With r2SCAN on r2SCAN+rVV10 geometries, we obtain for a surface Ru atom (bonded to 3 H and 9 Ru, and to In of the adsorbate; 0.1 Å above the adsorbate-free surface's top heavy atom) beside intact adsorbed InCl3 on Ru(0001) with one fcc-bound H atom per top-layer Ru atom (adsorbate coverage of 0.99 per nm²) a net Bader charge of the ruthenium atom in the ground state of 0.06 e and a Bader charge on core-ionised Ru, counting the hole's positive charge of -0.25 e.